The reaction GeH2(g) + Cl* → GeH2Cl* (insertion in a surface bond) at a surface Si atom on Si(001)-2x1:Cl (2.36 nm² supercell) was studied in transition-state theory on r2SCAN+rVV10 (remark: not checked against measurements), where its log₁₀ of the first-order rate constant for reaction from the adsorbed state, in s⁻¹, at 800 °C equals 12.1 and its log₁₀ of the first-order rate constant for reaction from the adsorbed state, in s⁻¹, at 1000 °C equals 12.1.
The reaction N-H* + BCl3 → N-BCl2* + HCl (first ligand exchange) on β-Si₃N₄(0001) substrate with reactive-site densities of 6.0 NH₂/nm² and 6.0 NH/nm² (1.50 nm² supercell) was studied in transition-state theory on HSE06-D3(BJ)//r2SCAN+rVV10 (remark: r2SCAN+rVV10 missed its lab check on barriers; the saddle may be that of another motion), where its log₁₀ of the first-order rate constant for reaction from the adsorbed state, in s⁻¹, at 100 °C equals 0.6, its log₁₀ of the first-order rate constant for reaction from the adsorbed state, in s⁻¹, at 200 °C equals 3.2, its log₁₀ of the first-order rate constant for reaction from the adsorbed state, in s⁻¹, at 300 °C equals 5.0 and its log₁₀ of the first-order rate constant for reaction from the adsorbed state, in s⁻¹, at 400 °C equals 6.2.
Within transition-state theory on ωB97M-V//r2SCAN+rVV10, the reaction O-SiCl3* + H2O → O-SiCl2(OH)* + HCl (co-reactant's ligand exchange; following O-H* + SiCl4 → O-SiCl3* + HCl; the grafted Si is bonded to one O of the surface) on α-cristobalite SiO2(101) with 4.9 single silanols per nm² (1.63 nm² cell) (remark: r2SCAN+rVV10 missed its lab check on barriers; a higher saddle may lie on the way) is found to have a log₁₀ of the first-order rate constant for reaction from the adsorbed state, in s⁻¹, at 300 °C of 4.8 and a log₁₀ of the first-order rate constant for reaction from the adsorbed state, in s⁻¹, at 400 °C of 5.7.
Within transition-state theory on RPBE//r2SCAN+rVV10, the reaction AlMe2* → AlMe* + Me* (further dissociation; following AlMe3 → AlMe2* + Me*; the grafted Al is bonded to three Ru of the surface) on bare Ru(0001) surface (1.01 nm² supercell) (remark: not checked against measurements; a higher saddle may lie on the way; a ligand had already left the adsorbed group, unlike in the equation; the starting fragment isn't quite the equation's; the surface rearranged as it relaxed) is found to have a log10(k/s⁻¹) at 100 °C of -6.4, a log10(k/s⁻¹) at 200 °C of -2.7, a log10(k/s⁻¹) at 300 °C of -0.3 and a log10(k/s⁻¹) at 400 °C of 1.5.
Within transition-state theory on ωB97M-V//r2SCAN+rVV10, the reaction O-AlMe2* + O3 → O-AlMe(OOOMe)* (oxidant's insertion; following O-H* + AlMe3 → O-AlMe2* + CH4; the grafted Al is bonded to one O and one OH of the surface) on hydroxylated α-Al2O3(0001), with 15.3 bridging OH per nm² (1.37 nm² cell) (remark: not checked against measurements; a barrierless path may exist; a lower path may exist; a spin crossing wasn't calculated; its electronic state is in doubt; one determinant describes ozone poorly; the surface has already gained unpaired spins) is found to have a log₁₀ of the first-order rate constant for reaction from the adsorbed state, in s⁻¹, at 100 °C of 6.8, a log₁₀ of the first-order rate constant for reaction from the adsorbed state, in s⁻¹, at 200 °C of 7.9, a log₁₀ of the first-order rate constant for reaction from the adsorbed state, in s⁻¹, at 300 °C of 8.6 and a log₁₀ of the first-order rate constant for reaction from the adsorbed state, in s⁻¹, at 400 °C of 9.1.
Within transition-state theory on HSE06-D3(BJ)//r2SCAN+rVV10, the reaction SiH2(g) + H* → SiH3* (insertion in a surface bond) at a surface C atom on H-covered (0001̄) face of 4H-SiC (0.98 nm² supercell) (remark: not checked against measurements) is found to have a log₁₀ of the first-order rate constant for reaction from the adsorbed state, in s⁻¹, at 1100 °C of 10.1, a log₁₀ of the first-order rate constant for reaction from the adsorbed state, in s⁻¹, at 1350 °C of 10.3 and a log₁₀ of the first-order rate constant for reaction from the adsorbed state, in s⁻¹, at 1600 °C of 10.6.
Within transition-state theory on RPBE//r2SCAN+rVV10, the reaction H* + H* → H2(g) (recombinative desorption) at two bonded surface atoms (Ga-H and P-H) on otherwise uncovered (110) surface of In₀.₅Ga₀.₅P (1.36 nm² supercell) (remark: r2SCAN+rVV10 missed its lab check on barriers; a higher saddle may lie on the way; one random arrangement of the alloy) is found to have a log10(k/s⁻¹) at 400 °C of 2.4, a log10(k/s⁻¹) at 550 °C of 4.4 and a log10(k/s⁻¹) at 700 °C of 5.8.
Within transition-state theory on RPBE//r2SCAN+rVV10, the reaction H* + H* → H2(g) (recombinative desorption) at the two atoms of one dimer (Si-H and Si-H) on otherwise clean Si(001)-2×1 with one P atom occupying the closest equivalent top site that is not bonded to the site (2.36 nm² supercell) (remark: r2SCAN+rVV10 missed its lab check on barriers) is found to have a log10(k/s⁻¹) at 400 °C of -4.2, a log10(k/s⁻¹) at 600 °C of -0.2, a log10(k/s⁻¹) at 800 °C of 2.4 and a log10(k/s⁻¹) at 1000 °C of 4.2.